Computed values

ZrSi2 in Cmcm, no. 63, Ta diffusion by exchange with a vacancy, on Zr's site, paired with a vacancy of Zr, axes c < a < b | r2SCAN (remark: not checked against measurements) | vacancy–solute binding energy, positive for attraction: 0.30 eV
NH2/NH-terminated β-Si3N4(0001) (6.0 NH2 nm⁻², 6.0 NH nm⁻²), band of the scissor of NH2 bonded to Hf and Si (2 modes per cell) at the reacting site after the step N-H* + N-Hf(NH2)3* → (N)2Hf(NH2)2* + NH3 (earlier: HfCl4 binds at N-H and loses Cl as HCl, then NH3 replaces the grafted group's Cl with NH2, releasing HCl (three times)), 1.5 nm² cell | rev-vdW-DF2 (remark: such values missed their lab check in r2SCAN+rVV10; the product may have lower forms) | intensity-weighted average harmonic wavenumber: 1514 cm-1
reaction Al(N(CH3)2)2(EtCp)* → Al(N(CH3)2)(EtCp)* + N(CH3)2* on Al/Ru-terminated RuAl(110) | harmonic transition-state theory on rev-vdW-DF2 (remark: this method missed its lab check on barriers) | log10 of the reactive uptake coefficient per gas-surface collision at T = 300 °C: 0.0
reaction MoH2Cp2* + O* → MoH2(cyclo[CCHCHCHCH])(Cp)* + OH* on Mo(111) | harmonic transition-state theory on rev-vdW-DF2 (remark: this method missed its lab check on barriers; an adsorbate's ring lies on the surface, and has nearly left its metal; further bonds break past the saddle) | 200 °C forward rate constant per site at unit coverages, log10(k/s⁻¹): 0.7 | 300 °C forward rate constant per site at unit coverages, log10(k/s⁻¹): 2.8 | 400 °C forward rate constant per site at unit coverages, log10(k/s⁻¹): 4.4 | base-10 logarithm of the per-site reverse rate constant in s⁻¹ at 300 °C and unit coverages: 5.5
low-quartz SiO2(0001) with 5.6 HF per nm² in addition to 9.7 geminal silanols per nm², one impact of a neutral 25 eV Ar atom, incident along the normal, aimed at a point 0.1 Å from the highest Si atom, on a line that passes 0.63 Å from O 3.1 Å above the top and 0.63 Å from H 2.6 Å above the top, slab at 0 K, depths below the host's highest atom, negative above it | r²SCAN molecular dynamics (remark: one trajectory, not a mean) | distance between the projectile and the closest atom at time 1.2 fs: 3.33 Å | distance between the projectile and the closest atom at time 7.1 fs: 2.70 Å | distance between the projectile and the closest atom at time 13 fs: 2.10 Å | distance between the projectile and the closest atom at time 20.4 fs: 1.69 Å | distance between the projectile and the closest atom at time 30.3 fs: 2.14 Å | distance between the projectile and the closest atom at time 41.2 fs: 2.24 Å
indium gallium oxide (amorphous, 2 In per 1 Ga), Ga atom (bonded to 4 O; 2.86 Å from the defect) at interstitial H (charge +1; as a hydroxyl; nearest metals Ga at 2.4 Å, In at 2.6 Å, Ga at 2.9 Å, In at 2.9 Å and In at 3.1 Å) | r2SCAN (remark: such values missed their lab check; a learned potential made the glass) | ⁷¹Ga quadrupole coupling C_Q (eQV_zz/h): 13.5 MHz | EFG tensor asymmetry: 0.70
amorphous In-Zn oxide (In:Zn = 5:1), Zn atom (bonded to 4 O; 3.73 Å from the defect) at an O vacancy holding one H (charge -1; as H on metal; the missing O was bonded to 4 In; nearest metals In at 1.9 Å, In at 2.0 Å, In at 2.3 Å, In at 2.9 Å and Zn at 3.7 Å) | r2SCAN (remark: not checked against measurements; a learned potential made the glass; it may ionize in a larger cell; metals trap two of the electrons, and in HSE06 such forms are almost never as stable as charge +1; without the cell's charged background, about 0.2 eV higher per unit of positive charge; with the core hole its sign may differ) | initial-state Zn 1s core-level shift (CLS) from the mean Zn binding energy in the defect-free film: 0.08 eV | initial-state chemical shift of the Zn 1s XPS binding energy from the same atom's defect-free value: 0.06 eV
GaP, Ga-site Mo (Mo(Ga)), in its lowest form at each charge | DD-r²SCAN (remark: not checked against measurements) | (0/1-) thermodynamic transition level above the valence band edge: 1.48 eV | rate of change with pressure of ET − EV for the (0/-1) level: -8 meV/GPa | d[EC − ε(0/-1)]/dP: -10 meV/GPa
gallium zinc oxide (amorphous, 1 Ga per 1 Zn), Zn atom (neighbours O at 1.92, 2.09 and 2.11 Å; H at 1.71 Å; nearest metal Zn at 2.72 Å; 1.71 Å from the defect) at an O vacancy holding two H (charge 0; as two H on metals; the missing O was bonded to 1 Ga and 2 Zn; nearest metals Ga at 1.8 Å, Zn at 2.0 Å, Zn at 2.1 Å, Zn at 2.8 Å and Zn at 3.7 Å) | HSE06 ΔSCF on r²SCAN geometries (remark: not checked against measurements; a learned potential made the glass) | Zn 2p core-level binding energy shift relative to the Zn average in the defect-free film: 0.04 eV
fluorine-passivated Si(100)-2×1 surface with one fluorine atom on each dimer atom, etch step (*Si)2SnF2 → the surface without it + SnF2(g) (SnF2 leaving; once the site has reacted with 1 F2; Sn in place of the reacting Si atom), 1.18 nm² cell | rev-vdW-DF2//r²SCAN+rVV10 (remark: not checked against measurements; the product is barely a minimum) | ΔE to the adsorbed products, before desorption: 0.78 eV
(111) crystal plane of beta-phase PbF2, as a surface, ligand transfer F* + Si(CH3)4 → CH3* + SiF(CH3)3, which hands CH3 to a top Pb atom (originally bonded to 7 F), 1.35 nm² cell | r²SCAN+rVV10 (remark: not checked against measurements; a surface atom is also pulled from its site; may include a rearrangement of the surface) | energy of the separated products relative to the separated reactants: 0.80 eV | ΔE_rxn (separated reactants → adsorbed products, before desorption): 0.26 eV | ΔE_des of the gaseous product: 0.54 eV
bare Ir(111), N atom (in C8H20N2Si; bonded to H, C and Si, and to Ir of the surface) of reacted SiH2(NHtBu)2 (split into C8H20N2Si (on Ir) and 2 × H (on Ir)), coverage 0.63 per nm² | r²SCAN+rVV10 (remark: other products may be lower) | interatomic distance between bonded N and H atoms: 1.02 Å | interatomic distance between bonded N and C atoms: 1.51 Å | interatomic distance between bonded N and Si atoms: 1.82 Å | N(adsorbate)-Ir(surface) bond distance: 2.22 Å | Δz above the uppermost heavy atom of the adsorbate-free surface: 2.3 Å